We ran PET-MAD-S 1.6 (machine-learned potential) on Ca$_{2}$NiO$_{6}$Pd (space group R3) and found that its V/N is 11.9 Å³ per atom.